Within r2SCAN+rVV10, the (101) surface of K2Pt2Sn [C2/c] is found to have a surface energy σ of 0.68 J m-2.

The (213) facet of tetragonal Cu3Li [I4/mmm, No. 139] was studied in r2SCAN meta-GGA, where its surface energy σ equals 1.32 J m-2.

Within r2SCAN meta-GGA, the (110) surface of Cd2SeS [I-42d] is found to have a surface energy σ of 0.41 J m-2.

Within r2SCAN meta-GGA, the (101) facet of orthorhombic RhTiGe [Pnma, No. 62] is found to have a surface energy σ of 1.82 J m-2.

The (10-14) facet of rhombohedral HfY4N4 [R-3m, No. 166] was studied in r2SCAN meta-GGA, where its surface energy σ equals 1.53 J m-2.

The (110) facet of monoclinic CdCu2SiTeS3 [Cm, No. 8] was studied in r2SCAN meta-GGA, where its surface energy σ equals 0.45 J m-2.

Within r2SCAN+rVV10, the (100) facet of orthorhombic Ca5Sb2Te2 [Cmce, No. 64] is found to have a surface energy σ of 0.63 J m-2.

The (110) surface of Tl2SnSe5 [I4/mcm] was studied in r2SCAN+rVV10 (remark: may be polar), where its surface energy σ equals 0.48 J m-2.

The (001) facet of monoclinic Ir8SiAs23 [Pm, No. 6] was studied in r2SCAN meta-GGA, where its surface energy σ equals 1.24 J m-2.

Within r2SCAN+rVV10, the (001) facet of tetragonal LaSbS [P4/nmm, No. 129] is found to have a surface energy σ of 0.80 J m-2.

The (110) facet of tetragonal ordered In0.5Al0.5Bi [P-4m2, No. 115] was studied in r2SCAN+rVV10, where its surface energy σ equals 0.58 J m-2.

The (100) surface of Y2Zr3Ge4 [Pnma] was studied in DFT-LDA, where its surface energy σ equals 1.76 J m-2.

The (010) facet of orthorhombic Zn5Au5Nd2 [Pmmm, No. 47] was studied in r2SCAN meta-GGA, where its surface energy σ equals 1.10 J m-2.

In experiments on Cd (phase not stated), the mean surface energy is 0.675 J/m² (563 to 573 K). Within r2SCAN+rVV10, the (111) facet of cubic Cd [Fm-3m, No. 225] is found to have a surface energy σ of 0.55 J m-2.

Within r2SCAN meta-GGA, the (230) facet of orthorhombic ordered HgTe0.25Se0.75 [Pmn2_1, No. 31] (remark: perhaps lowered by a distortion) is found to have a surface energy σ of 0.13 J m-2.

Within r2SCAN meta-GGA, the (111) surface of CrB [Cmcm] is found to have a surface energy σ of 2.84 J m-2.

Within r2SCAN meta-GGA, the (111) facet of tetragonal Sc3Ge2 [P4/mbm, No. 127] is found to have a surface energy σ of 1.39 J m-2.

Within r2SCAN+rVV10, the (120) surface of CsKSnBi [Pbcm] is found to have a surface energy σ of 0.36 J m-2.

The (210) facet of orthorhombic PtHfSi [Pnma, No. 62] was studied in DFT-LDA, where its surface energy σ equals 2.13 J m-2.

The (01-11) facet of trigonal Al2Cr3TiC2 [P3m1, No. 156] was studied in r2SCAN meta-GGA, where its surface energy σ equals 2.09 J m-2.

The (010) facet of monoclinic AlCdAgTe3 [Cm, No. 8] was studied in r2SCAN meta-GGA, where its surface energy σ equals 0.26 J m-2.

The (411) facet of cubic Cu3Er3Sb4 [I-43d, No. 220] was studied in r2SCAN meta-GGA, where its surface energy σ equals 1.09 J m-2.

Within r2SCAN meta-GGA, the (10-1) facet of beta-Ca2SiO4 is found to have a surface energy σ of 1.02 J m-2.

The (10-11) surface of Ta6Zn7 [R-3m] was studied in r2SCAN meta-GGA, where its surface energy σ equals 2.41 J m-2.

Within r2SCAN meta-GGA, the (01-12) facet of rhombohedral Au31CuS16 [R-3m, No. 166] is found to have a surface energy σ of 0.46 J m-2.

The (110) surface of Er4Pd3Cu [Im-3m] was studied in r2SCAN meta-GGA, where its surface energy σ equals 1.17 J m-2.

The (111) surface of Y2InSe [Cmcm] was studied in r2SCAN+rVV10, where its surface energy σ equals 0.88 J m-2.

Within r2SCAN meta-GGA, the (211) surface of TaNb6Ga [Pm-3] is found to have a surface energy σ of 2.43 J m-2.

Within r2SCAN meta-GGA, the (021) facet of orthorhombic SnAu2Na3 [Fmm2, No. 42] is found to have a surface energy σ of 0.41 J m-2.

Within r2SCAN meta-GGA, the (010) facet of monoclinic Ta2Mg3O8 [C2/c, No. 15] is found to have a surface energy σ of 0.80 J m-2.

Within r2SCAN meta-GGA, the (10-1) facet of alpha-LaB3O6 is found to have a surface energy σ of 0.50 J m-2.

The (130) facet of orthorhombic PdMg2La [Cmcm, No. 63] was studied in r2SCAN meta-GGA, where its surface energy σ equals 0.96 J m-2.